First-principles data

COS adsorbed on hydroxylated monoclinic ZrO2(-111), with 4.5 bridging OH per nm², coverage 0.75 per nm², intact; RPBE-D3//r2SCAN+rVV10 (remark: not checked against measurements; a bond of the surface opens); adsorption energy (negative if bound) -0.52 eV